DFT results

We ran HSE06 (relaxed in HSE06) on one Cl atom replacing one O atom in a-InGaZnO4 at a reduced density of 5.24 g/cm³ (on O site, pre-defect bond distances to Ga/In/In = 1.82/2.15/2.19 Å) (remark: a learned potential made the glass; not checked against measurements; one site in one model; includes a lasting rearrangement of the glass) and found that its trap depth E_c − E_t (+/−) is -0.42 eV.
We ran DFT (r2SCAN) on N on O's site in amorphous In-Ga oxide (In:Ga = 1:5) (at an O site originally bonded to Ga at 1.83 Å, Ga at 1.95 Å, Ga at 1.95 Å) (remark: a learned potential made the glass; not checked against measurements, and a related check on crystals missed; a single hole may be bound too weakly; one site in one model) and found that its trap depth E_c − E_t (+/0) is 0.89 eV, its trap depth E_c − E_t (0/−) is 0.20 eV, its trap level E_t − E_v (+/0) is 1.15 eV and its trap level E_t − E_v (0/−) is 1.84 eV.
We ran hybrid DFT (HSE06) on a-In-Ga-Zn-O (In:Ga:Zn = 1:2:1) containing an O_i defect (at a site where it rests at charge 0 as a peroxide ion, with O bonded to Zn at 2.04 Å, Zn at 2.04 Å, Zn at 2.05 Å, and O bonded to Ga at 2.01 Å, In at 2.20 Å) (remark: a learned potential made the glass; not checked against measurements, and a related check on crystals missed; the RPA puts such levels lower in energy; one site in one model; includes a lasting rearrangement of the glass) and found that its trap depth E_c − E_t (0/2−) is 1.12 eV.
We ran HISS on interstitial O in amorphous In-Ga-Zn oxide (In:Ga:Zn = 4:1:1) (at a site where it rests at charge 0 as a peroxide ion, with O bonded to Zn at 2.08 Å, In at 2.16 Å, and O bonded to In at 2.18 Å, In at 2.31 Å, Zn at 2.36 Å) (remark: a learned potential made the glass; not checked against measurements, and a related check on crystals missed; a single hole may be bound too weakly; one site in one model) and found that its trap depth E_c − E_t (0/−) is 0.39 eV, its trap depth E_c − E_t (−/2−) is 1.36 eV, its trap level E_t − E_v (0/−) is 2.71 eV and its trap level E_t − E_v (−/2−) is 1.74 eV.